DFT results

crystal & system & theory & remark & net Ni growth per cycle at 100 °C [atoms/nm²] & net Si growth per cycle at 100 °C [atoms/nm²] \\
\hline
thermal ALD of NiSi on Ni/Si-terminated NiSi(111) from Ni(Me-amd)2, then SiHCl3, then H2 & doses: 10 Pa for 2 s then 100 Pa for 10 s then 100 Pa for 10 s, with 5 s purges, Me-amd: N,N'-dimethylacetamidinate & a mean-field microkinetic model on rev-vdW-DF2 (worse than guessing on published processes) & this model missed its lab check; growth from the precursor alone may be false; the precursor already loosens a ligand as it lands; the model has no sink for the precursor's carbon, so any that stays limits growth; no growth of NiSi, with solid C favoured; that may be false, as this functional puts deposition too far uphill & 0.00 & 0.00 \\